- zinc-blende cadmium monosulfide (F-43m): HSE06 calculated Eg (direct) 2.10 eV, calculated band-gap energy (incl. SOC) 2.07 eV, volumetric mass density 4.70 g/cm^3, decomposition energy (negative if stable) -429 meV per atom [lab value: band gap = 2.42 eV (sphalerite, 298 K), density = 4.82 g/cm³ (cubic)]
- NaP5 (Pnma): HSE06 calculated Eg (direct) 2.07 eV